Computed values

compound, space group, theory, Reuss bulk modulus at 300 K by r2SCAN with dispersion forces [GPa]
ordered In0.2Al0.8P, "I-4, tetragonal", "r2SCAN+rVV10, Reuss's bound at 300 K", 85.8
cubic potassium bismuthide, -, "r2SCAN+rVV10, Reuss's bound at 300 K", 12.1
AgScTe2, "P-3m1, trigonal", "r2SCAN+rVV10, Reuss's bound at 300 K", 55.7